the reaction CFC(O)O* → CC(O)O* + F* on Ru(0001); r2SCAN+rVV10//rev-vdW-DF2 (remark: not checked against measurements); reaction energy with each species adsorbed separately: -1.12 eV
CHCCHCHCHO* + O* → CHCCHCHCO* + OH* step on the (110) surface of Mo; rev-vdW-DF2 (remark: not checked against measurements); reaction energy with each species adsorbed separately: 0.49 eV